Calculated properties

splitting of a free CH2I2 molecule into neutral CH2I and I fragments by ωB97M-V//ωB97X-D3(BJ) (remark: not checked against measurements) -> bond dissociation energy at 0 K 2.09 eV